First-principles data

We ran LDA on monolayer NbOBr2 (NbOI2 type) (at +1% biaxial strain, relaxed from a polar start) (remark: the same calculation in r2SCAN+rVV10 missed its lab check) and found that its polar displacement of the metals along the metal-oxygen chain axis is 0.084 Å.